Task: estimate the SevenNet-l3i5+D3(BJ) (machine-learned potential) result for CaPO3 (space group R-3, rhombohedral).
Answer: formation energy -2.12 eV atom⁻¹

Q: What does AM05 give for Al2CS (space group P-4m2, tetragonal) (remark: doubtful: it includes the strain energy of another functional's geometry)?
A: The formation energy is -0.47 eV atom⁻¹.

Task: estimate the SOGGA result for Ti4MnSe8 (titanium manganese selenide) (space group C2/m, monoclinic) (remark: doubtful: it includes the strain energy of another functional's geometry).
Answer: formation energy -1.08 eV atom⁻¹

Task: estimate the hybrid DFT (HSE06) result for La4ScGa3O12 (lanthanum scandium gallium oxide) (space group P-1, triclinic).
Answer: formation energy -3.02 eV atom⁻¹

Q: What does hybrid DFT (HSE06) give for the Sr-Pd-Cu-Zn compound Sr4PdCuZn2 (space group P-6, hexagonal) (remark: doubtful: it includes the strain energy of another functional's geometry)?
A: The formation energy is -0.31 eV atom⁻¹.

Task: estimate the PET-MAD-S 1.6 (machine-learned potential) result for the Ca-In compound CaIn3 (space group Pm-3m, cubic).
Answer: formation energy -0.41 eV atom⁻¹

Q: What does SevenNet-l3i5 (machine-learned potential) give for TaSi3C2Ge2 (space group P-4m2, tetragonal)?
A: The formation energy is 0.16 eV atom⁻¹.

Q: What does RPA@r2SCAN give for the Ti-Ir-Au compound Ti4IrAu (space group P4/mmm, tetragonal)?
A: The formation energy is -0.53 eV atom⁻¹.

Q: What does DFT (PBEsol) give for CuGaCl3Br (space group P1, triclinic)?
A: The formation energy is -0.91 eV atom⁻¹.

In the lab, CaMoO4 (I41/a) shows a formation enthalpy of -1541.4 kJ/mol (single crystal, 298 K).
Task: estimate the WC result for CaMoO4 (calcium molybdenum oxide) (space group P4/nbm, tetragonal) (remark: doubtful: it includes the strain energy of another functional's geometry).
Answer: formation energy -2.55 eV atom⁻¹

Task: estimate the SOGGA11 result for GeSnC (space group Ima2, orthorhombic) (remark: doubtful: it includes the strain energy of another functional's geometry).
Answer: formation energy 0.54 eV atom⁻¹

Q: What does DFT (r2SCAN) give for LuVNO (space group P4/mmm)?
A: The formation energy is -2.19 eV atom⁻¹.

Q: What does hybrid DFT (HSE06) give for Ta2Ge (tantalum germanide) (space group I4/mcm, tetragonal)?
A: The formation energy is -0.40 eV atom⁻¹.

As measured, ZrSiO4 (zircon, I41/amd) has a formation enthalpy of -2023.8 kJ/mol (298 K).
Q: What does DFT (PBEsol) give for ZrSiO4 (space group Pmmm, orthorhombic)?
A: The formation energy is -2.85 eV atom⁻¹.

Task: estimate the r2SCAN-L result for Hg2Be2S3Te (space group P4mm, tetragonal) (remark: doubtful: it includes the strain energy of another functional's geometry).
Answer: formation energy -0.22 eV atom⁻¹

Q: What does DFT (PBEsol) give for InBAs2 (space group P3m1, trigonal)?
A: The formation energy is 0.27 eV atom⁻¹.